Computed values

r²SCAN predicts that Y3Pd2Ga4 (C2/m) has a mean Bader charge (Y) of 1.69 e, a mean Bader charge (Pd) of -1.32 e and a mean Bader charge (Ga) of -0.61 e.